Simulation summary

Compound  Space group  Theory  Remark  Mixing enthalpy with respect to Pmn21 TiNbO4 and Pmn21 TiTaO4 [meV per atom]
Ti2TaNbO8  Pm, monoclinic  SevenNet-l3i5 (machine-learned potential)  doubtful: the cell and its end members may not have kept one structure  -6.636